DFT results

When HfSiSe (P4/nmm) is calculated with r2SCAN+rVV10, the formation energy is -1.1 eV/atom.
When NiRhP (nickel rhodium phosphide) (P4/nmm) is calculated with r²SCAN, the computed band gap is 0.0 eV.
We ran r2SCAN+rVV10 on Ba3Lu4O9 (R32) and found that its formation energy is -3.5 eV/atom.
When Nb9VO25 (I-4) is calculated with r2SCAN+rVV10, the formation energy is -2.9 eV/atom.